DFT results

Calculations on orthorhombic Fr4KCl5 (Immm, no. 71) with r2SCAN with spin–orbit coupling yield a valence-band spin splitting of 0.00 meV, a valence-band spin-splitting strength αv of 0.00 eV Å, a conduction-band spin splitting Δc of 0.00 meV and a SOC-induced spin-splitting parameter α (conduction band) of 0.00 eV Å.
Calculations on tetragonal Zr2MnIr4Si3 (P-4m2, no. 115) with r2SCAN yield an absolute value of the spin moment μS at the Mn site (SOC included) of 3.04 Bohr magnetons.
Calculations on tetragonal Y4Rh3Au (P4/mmm, no. 123) with r2SCAN (remark: metallic, and in good metals electrons carry most of the heat) yield a B/G of 3.11, a speed of longitudinal sound waves of 4.26 km/s, a transverse elastic wave velocity vt of 2.02 km/s, a vm of 2.27 km/s, a Debye temperature of 246 K and a minimum lattice contribution to the thermal conductivity of 0.61 W/m·K.
With r2SCAN, we obtain for rhombohedral Y2Ni6SiB (R-3m, no. 166) a D(EF) of 0.70 per eV per atom.
With r2SCAN+U, we obtain for monoclinic Fe2P2O7 (C2/m, no. 12) an average Bader volume of Fe of 10.5 Å3, an average Bader volume of P of 2.7 Å3 and an average Bader volume of O of 13.7 Å3.
With r2SCAN, we obtain for trigonal Ca3Mn2Cu2P4 (P-3m1, no. 164) a shortest Cu–P distance of 2.32 Å, a shortest Mn–P distance of 2.44 Å and a shortest Ca–P distance of 2.95 Å.
Calculations on monoclinic CaPu2B10O19 (C2, no. 5) with r2SCAN+U yield a Pu local moment of 4.34 Bohr magnetons.
With r2SCAN+rVV10, we obtain for Li2Pb2NpO6 (P-3) an average Bader charge of Li of 0.90 e, an average Bader charge of Pb of 1.28 e, an average Bader charge of Np of 2.82 e and an average Bader charge of O of -1.20 e.
With r2SCAN+rVV10, we obtain for orthorhombic Ba(OH)2·H2O (Pmc21, no. 26) an effective mass of holes in the c direction of 1.3 mₑ and an a-axis hole mass mh,a of 1.9 mₑ.
Calculations on rhombohedral Cr2GeVS6 (R3, no. 146) with r2SCAN yield a mn* parallel to the (001) plane of 1.1 mₑ and an electron mass parallel to the c-axis of 0.69 mₑ.
Calculations on La2RhAg2 (C2/m) with r2SCAN yield an average Bader charge of La of 1.37 e, an average Bader charge of Rh of -1.13 e and an average Bader charge of Ag of -0.81 e.
With r2SCAN, we obtain for Sc6MgSb2 (P-62m) a magnitude of the Sb quadrupole coupling constant of 29.0 MHz and a highest pure quadrupole resonance frequency of antimony of 8.69 MHz.
Calculations on tetragonal TiNbPd2 (P4/mmm, no. 123) with r2SCAN yield a reflectance at a wavelength of 450 nm of 48 %, a reflectance at a wavelength of 550 nm of 55 %, a reflectance at a wavelength of 633 nm of 65 % and a reflectance at a wavelength of 650 nm of 66 %.
Calculations on monoclinic SrNiHfS3 (P21/m, no. 11) with r2SCAN yield an EFG Vzz (Sr) of 3.05 ×10²¹ V/m², an EFG asymmetry (Sr) of 0.83, a magnitude of the Sr quadrupole coupling constant of 22.5 MHz, a highest pure quadrupole resonance frequency of strontium of 3.54 MHz, an EFG Vzz (Ni) of 2.06 ×10²¹ V/m² and an EFG asymmetry (Ni) of 0.08.
With r2SCAN, we obtain for tetragonal Cr4MnRh15 (P4/mmm, no. 123) an average Bader charge of Cr of 1.04 e, an average Bader charge of Mn of 0.93 e and an average Bader charge of Rh of -0.34 e.
Calculations on trigonal BaAl2Si2 (P-3m1, no. 164) with HSE06 yield a theoretical band-gap energy of 0.00 eV.
With r2SCAN, we obtain for orthorhombic Pr2Ni2Sn (Immm, no. 71) a D(EF) of 0.67 per eV per atom.
Calculations on triclinic RbAg2ReCl8 (P-1, no. 2) with r2SCAN+rVV10 yield an E_f of -1.04 eV atom⁻¹.
Calculations on tetragonal Pt2ZnIn (P4/mmm, no. 123) with r2SCAN yield an absorption cross section per unit volume of a small sphere in water from 400 to 700 nm of 18 μm²/μm³ and an absorption cross section per unit volume of a small sphere in water from 700 to 1350 nm of 6.7 μm²/μm³.
Calculations on orthorhombic BaPd5Bi2 (Immm, no. 71) with r2SCAN yield a magnitude of the Bi quadrupole coupling constant of 445 MHz and a highest pure quadrupole resonance frequency of bismuth of 70.6 MHz.
Calculations on monoclinic MnAuI6 (C2/m, no. 12) with r2SCAN+U+rVV10 yield an E_f of -0.25 eV atom⁻¹.
With r2SCAN, we obtain for tetragonal FeRhPt6 (P4/mmm, no. 123) a d ln M/d ln V of 1.17 and a K of 252 GPa.
With r2SCAN+rVV10, we obtain for tetragonal Rb3MgBr5 (I4/mcm, no. 140) a mn* parallel to the (001) plane of 0.36 mₑ and an electron mass parallel to the c-axis of 0.35 mₑ.
Calculations on rhombohedral Hf2CuAl3 (R-3m, no. 166) with r2SCAN yield an E_f of -0.50 eV atom⁻¹.